Computed values

amorphous SiO2 slab bearing 4.1 OH per square nanometer of surface, band of the bend of OH bonded to Si (mixed with the Si-O stretch of OH bonded to Si; the 3rd highest in wavenumber of 3 such; 2 modes per cell) at the reacting site before the step O-H* + SiH3(NiPr2) → O-SiH3* + HNiPr2, supercell cross-section 1.5 nm² by r2SCAN+rVV10 (remark: one small patch, and a learned potential made the glass; less sure, as it couples to atoms that were held) → assigned motion's contribution to the vibrational band 62 %